Experiment gives unstrained TiO2 (anatase, I41/amd) a smallest direct gap of 3.5 eV. We ran LDA on TiO2 in P21/c (on the lattice of HfO2) and found that its theoretical direct gap E<sub>g</sub>,dir is 2.494 eV.

We ran PBE on BiScAl2O6 in I-42m and found that its theoretical direct gap E<sub>g</sub>,dir is 2.496 eV.